DFT results

ZrCuGeAs in P4/nmm was studied in r2SCAN, where its heat of formation equals -0.7 eV/atom.
Within r2SCAN, SrBi7Te2 in R-3m is found to have a heat of formation of -0.3 eV/atom.